First-principles data

1. Fm-3m Ag (111)/P6_3/mmc WS2 (0001) contact, lattice match 2: r2SCAN+rVV10 with HSE06 band edges (remark: this method failed a lab check: a barrier's change between two metals on one substrate) electron Schottky barrier 0.408 eV, hole Schottky barrier 1.10 eV